First-principles data

| Compound | Space group | Case | Functional | Result |
|---|---|---|---|---|
| cubic SrCl2 | - | point defect Ca_Sr, substituted fraction x = 1/16 | DFT-PBEsol | cell parameter a 6.892 angstrom; doped-site bond distance d_avg, averaged over the 8 nearest neighbours 2.914 angstrom; per-atom volume change ΔV/V0 -0.712 % |
| MoP | P63/mmc | S substituting for P, 25% S | DFT-PBEsol | cell parameter a 3.208 angstrom; unit-cell parameter c 12.71 angstrom; doped-site bond distance d_avg, averaged over the 6 nearest neighbours 2.439 angstrom; per-atom volume change ΔV/V0 0.020 % |
| InGa4AlSb6 | P3m1 | - | DFT-PBE | cell parameter a 4.447 angstrom; unit-cell parameter c 21.84 angstrom |
| PdNi | R-3m | point defect Al_Ni, 6.25% Al doping | DFT (LDA) | cell parameter a 2.637 angstrom; unit-cell parameter c 12.39 angstrom; doped-site bond distance d_avg, averaged over the 12 nearest neighbours 2.625 angstrom; per-atom volume change ΔV/V0 0.552 % |